HSE06-D3(BJ)//r2SCAN+rVV10 predicts that the reaction Hf* + F* + SiCl4(g) → HfCl* + SiFCl3(g) at the added Hf atom (originally bonded to 6 F) on HfF₄(100) with one added HfF₄ unit (lateral cell area of 1.52 nm²) (remark: not checked against measurements) has a reaction energy of ligand uptake of -0.26 eV.
HSE06-D3(BJ)//r2SCAN+rVV10 gives the reaction Zn* + CH3CN(g) → Zn(CH3CN)* at a top Zn atom (originally bonded to 4 Cl) on δ-ZnCl₂(100) surface (lateral cell area of 1.82 nm²) (remark: not checked against measurements) a reaction energy of ligand uptake of -0.46 eV.
rev-vdW-DF2//r2SCAN+rVV10 gives the reaction Co* + PEt3(g) → Co(PEt3)* at a top Co atom (originally bonded to 5 Cl) on (101̄4) CoCl₂ surface (lateral cell area of 1.49 nm²) (remark: not checked against measurements; another spin state is close in energy; its electronic state is in doubt) a reaction energy of ligand uptake of -1.59 eV.
ωB97M-V//r2SCAN+rVV10 gives the reaction Ga(hfac)* + F* + Hhfac(g) → Ga(hfac)2* + HF(g) at the added Ga atom (originally bonded to 6 F) on GaF₃(011̄2) with one added GaF₃ unit (lateral cell area of 2.01 nm²) (remark: not checked against measurements) a reaction energy of ligand uptake of -0.74 eV.
RPBE//r2SCAN+rVV10 predicts that the reaction Ga* + F* + Hacac(g) → Ga(acac)* + HF(g) at a top Ga atom (originally bonded to 3 N and 3 F) on GaN(0001), with three F for every four top Ga atoms (lateral cell area of 1.40 nm²) (remark: not checked against measurements; the polar slab has an unscreened field) has a reaction energy of ligand uptake of -0.56 eV.
RPBE//r2SCAN+rVV10 gives the reaction Al(C2H5)* + F* + C2H6(g) → Al(C2H5)2* + HF(g) at a top Al atom (originally bonded to 5 F) on non-crystalline AlF₃ (lateral cell area of 1.39 nm²) (remark: not checked against measurements; a state may be metastable; one site of one small amorphous model) a reaction energy of ligand uptake of 3.11 eV.
RPBE//r2SCAN+rVV10 predicts that the reaction Ni* + Cl* + Hhfac(g) → Ni(hfac)* + HCl(g) at a top Ni atom (originally bonded to 5 Cl) on (101̄4) NiCl₂ surface (lateral cell area of 1.44 nm²) (remark: not checked against measurements) has a reaction energy of ligand uptake of 1.04 eV.
ωB97M-V//r2SCAN+rVV10 gives the reaction Zr(Me2amd)2* + H(Me2amd)(g) → Zr(Me2amd)3* + H* (on O) (Me2amd = N,N'-dimethylacetamidinate) at a top Zr atom (originally bonded to 6 O) on ZrO₂(1̄11) (monoclinic phase, bare surface) (lateral cell area of 1.33 nm²) (remark: not checked against measurements; a state may be metastable; crowded by its periodic images; the last uptake includes an O atom's return to its site) a reaction energy of ligand uptake of -0.57 eV.
rev-vdW-DF2//r2SCAN+rVV10 gives the reaction Al* + F* + CH3OH(g) → Al(OCH3)* + HF(g) at a top Al atom (originally bonded to 4 F and 2 O) on non-crystalline AlOF (restructured surface, 1.39 nm² supercell) (remark: not checked against measurements; one site of one small amorphous model) a reaction energy of ligand uptake of 0.06 eV.
ωB97M-V//r2SCAN+rVV10 predicts that the reaction YCl2* + F* + SiCl4(g) → YCl3* + SiFCl3(g) at a top Y atom (originally bonded to 8 F) on (010) YF₃ surface (lateral cell area of 1.66 nm²) (remark: not checked against measurements) has a reaction energy of ligand uptake of -0.42 eV.
ωB97M-V//r2SCAN+rVV10 predicts that the reaction Ti(acac)* + Hacac(g) → Ti(acac)2* + H* (on O) at a top Ti atom (originally bonded to 5 O) on clean anatase TiO₂(101) (lateral cell area of 1.55 nm²) (remark: not checked against measurements; a state may be metastable) has a reaction energy of ligand uptake of -1.09 eV.
rev-vdW-DF2//r2SCAN+rVV10 gives the reaction Al* + CH3OH(g) → Al(OCH3)* + H* (on O) at a top Al atom (originally bonded to 3 O) on clean (0001)-oriented α-Al₂O₃ slab (lateral cell area of 1.37 nm²) (remark: not checked against measurements) a reaction energy of ligand uptake of -1.66 eV.
ωB97M-V//r2SCAN+rVV10 gives the reaction Zr* + F* + Hacac(g) → Zr(acac)* + HF(g) at the added Zr atom (originally bonded to 6 F) on β-ZrF4(100) with one added ZrF4 unit (1.54 nm² cell) (remark: not checked against measurements) a reaction energy of ligand uptake of -0.94 eV.
HSE06-D3(BJ)//r2SCAN+rVV10 gives the reaction Li* + F* + HBr(g) → LiBr* + HF(g) at a top Li atom (originally bonded to 5 F) on (100) LiF surface (lateral cell area of 1.18 nm²) (remark: not checked against measurements) a reaction energy of ligand uptake of 0.06 eV.
HSE06-D3(BJ)//r2SCAN+rVV10 gives the reaction HfH2* + Cl* + H2(g) → HfH3* + HCl(g) at a top Hf atom (originally bonded to 4 O and 3 Cl) on chlorinated m-HfO₂(1̄11), Cl areal density 9.2 × 10¹⁴ cm⁻² (lateral cell area of 1.31 nm²) (remark: not checked against measurements; includes the strain of a crowded layer; may include a rearrangement of the surface) a reaction energy of ligand uptake of 0.20 eV.
ωB97M-V//r2SCAN+rVV10 gives the reaction Zr* + F* + HNMe2(g) → Zr(NMe2)* + HF(g) at a top Zr atom (originally bonded to already come out onto the surface, 6.4 Å from its site, and has 6 F) on fluorinated monoclinic ZrO2(-111), with 18.0 F per nm² (in a rebuilt form of the surface, 1.33 nm² cell) (remark: not checked against measurements; includes a rearrangement of the surface; the surface has many rebuilt forms, and lower ones may exist; the surface is metastable, as it has a lower form) a reaction energy of ligand uptake of 0.69 eV.
r2SCAN+rVV10 gives the reaction HfBr2* + F* + HBr(g) → HfBr3* + HF(g) at a top Hf atom (originally bonded to 6 F) on (100) HfF₄ surface (lateral cell area of 1.52 nm²) (remark: not checked against measurements; a state may be metastable) a reaction energy of ligand uptake of 0.66 eV.
HSE06-D3(BJ)//r2SCAN+rVV10 gives the reaction LaBr* + F* + HBr(g) → LaBr2* + HF(g) at a top La atom (originally bonded to 9 F) on (0001) LaF₃ surface (lateral cell area of 1.33 nm²) (remark: not checked against measurements) a reaction energy of ligand uptake of -0.42 eV.
rev-vdW-DF2//r2SCAN+rVV10 predicts that the reaction Mo(hfac)* + Hhfac(g) → Mo(hfac)2* + 0.5 H2(g) at the added Mo atom (originally bonded to 4 Mo) on Mo(110) with a single adatom (lateral cell area of 1.75 nm²) (remark: not checked against measurements; a state may be metastable) has a reaction energy of ligand uptake of -3.97 eV.
HSE06-D3(BJ)//r2SCAN+rVV10 predicts that the reaction Cu* + Cl* + NH3(g) → Cu(NH2)* + HCl(g) at a top Cu atom (originally bonded to 3 Cl) on (110) CuCl surface (lateral cell area of 1.60 nm²) (remark: not checked against measurements; the whole slab distorted, so it may not be the real surface) has a reaction energy of ligand uptake of 0.97 eV.
r2SCAN+rVV10 predicts that the reaction Zn* + F* + H2O(g) → Zn(OH)* + HF(g) at a top Zn atom (originally bonded to 4 F and 1 O) on surface-fluorinated wurtzite ZnO(101̄0), θ(F) = 11.9 nm⁻² (lateral cell area of 1.34 nm²) (remark: not checked against measurements; the surface is metastable, as it has a lower form) has a reaction energy of ligand uptake of 0.01 eV.
r2SCAN+rVV10 predicts that the reaction Cu(NH3)* + NH3(g) → Cu(NH3)2* at a top Cu atom (originally bonded to 4 Cl) on (001) CuCl₂ surface (lateral cell area of 1.67 nm²) (remark: not checked against measurements; a lower magnetic state may exist; a state may be metastable) has a reaction energy of ligand uptake of -0.63 eV.
HSE06-D3(BJ)//r2SCAN+rVV10 gives the reaction La(hfac)* + Hhfac(g) → La(hfac)2* + H* (on O) at a top La atom (originally bonded to 6 O) on bare hexagonal La2O3(0001) (1.20 nm² cell) (remark: not checked against measurements) a reaction energy of ligand uptake of -2.88 eV.
ωB97M-V//r2SCAN+rVV10 predicts that the reaction Sn* + HCOOH(g) → Sn(HCOO)* + H* (on O) at a top Sn atom (originally bonded to 5 O) on bare rutile SnO2(110) (1.29 nm² cell) (remark: not checked against measurements; sensitive to the slab's thickness) has a reaction energy of ligand uptake of -3.19 eV.